stack of pseudomorphic GaP on Si(001), interface 1 by r2SCAN meta-GGA (remark: not checked against measurements) → conduction band offset (CBM of GaP less that of Si) 0.34 eV
stack of pseudomorphic Si on Si0.75Ge0.25(001), interface 1 by HSE06 hybrid DFT (remark: not checked against measurements) → conduction band offset (CBM of Si less that of Si0.75Ge0.25) -0.19 eV